Computed values

With r²SCAN, we obtain for a Zn atom (bonded to 3 O; to 4 O without the defect; 2.58 Å from the defect) at an O vacancy (charge 0; the missing O was bonded to 1 In, 1 Ga and 2 Zn; nearest metals Ga at 1.7 Å, In at 1.8 Å, Zn at 2.5 Å, Zn at 2.6 Å and Ga at 3.4 Å) in a-InGaZnO4 model prepared by cooling at 270 K/ps (remark: not checked against measurements; a learned potential made the glass; with the core hole its sign may differ) an initial-state zinc 1s core-electron binding energy minus its mean value in the film without defects of 0.09 eV and a ΔE_B(Zn 1s, initial state) with respect to the same site in the defect-free cell of 0.71 eV.